First-principles data

[PET-MAD-S 1.6 (machine-learned potential)] Si6CGe5 (space group P1, triclinic), neutral C-on-Ge antisite (site 3 of 3), 36-atom cell, from the pure elements: formation energy = 1.34 eV
[r2SCAN-L] Au4InP10 (space group R3m, rhombohedral), neutral Au-site vacancy (3-fold site), 30-atom cell, from the pure elements (remark: doubtful: it includes the strain energy of another functional's geometry): formation energy = 1.35 eV
[r2SCAN] TiWRu3Co3 (space group P4mm, tetragonal), neutral Ti-site vacancy, 32-atom cell, from the pure elements: formation energy = 4.26 eV
[OFR2] HfSnS2Te2 (space group P3m1, trigonal), neutral Sn-site vacancy (next to 6 S), 36-atom cell, from the pure elements (remark: doubtful: it includes the strain energy of another functional's geometry): formation energy = 5.98 eV